First-principles data

Formula	System	Functional	Remark	Energy of the transition state relative to the neutral dangling bond alone and H2 in the gas [eV]
N dangling bond (backed by two Si) near the interface of Si3N4 on the polar faces of Al0.25Ga0.75N	5.5 Å into the amorphous Si3N4 from interface 1, the metal face, (0001), of Al0.25Ga0.75N against Si3N4, total charge 0, reaction: N• + H2 → N-H + H	LC-ωPBE	one path at one site in one model; an end point may not be fully relaxed; more than one step, with one saddle converged; not checked against measurements	1.21